Simulation summary

[rigid-ion Morse (force field)] antifluorite lithium oxide, +4.5% shear strain between [001] and [110]: E_strain = 3.501 meV per atom, shear stress = 3.020 GPa
[GFN1-xTB (tight binding)] HfSi5C6 (R3), +3% biaxial strain in the (0001) plane, other dimensions held: E_strain = 27.74 meV per atom, mean in-plane normal stress in the tension-positive convention = 11.53 GPa
[OFR2] Mg3BN3 (P4/mmm), +3.6% shear strain between [110] and [001]: E_strain = 0.988 meV per atom, shear stress = 0.938 GPa
[WC] BeZnS2 (P-4m2), +1.5% biaxial strain in the (001) plane: E_strain = 2.653 meV per atom, mean in-plane normal stress in the tension-positive convention = 1.768 GPa
[GGA-PBEsol] AgCuCdSnSeS3 (P1), +3% biaxial strain in the (010) plane, other dimensions held: E_strain = 17.15 meV per atom, mean in-plane normal stress in the tension-positive convention = 3.740 GPa
[r²SCAN+D3(BJ)] ordered MoS0.5SeTe0.5 (Pm), +1% biaxial strain in the (001) plane: E_strain = 2.755 meV per atom, mean in-plane normal stress in the tension-positive convention = 2.060 GPa
[HSE] ordered Sn0.5Ge0.25Si0.25 (Pmm2), -0.75% biaxial strain in the (001) plane: E_strain = 1.069 meV per atom, mean in-plane normal stress in the tension-positive convention = -0.817 GPa
[GGA-PBEsol] CuInSiS4 (I-4), -1% biaxial strain in the (001) plane: E_strain = 0.583 meV per atom, mean in-plane normal stress in the tension-positive convention = -0.445 GPa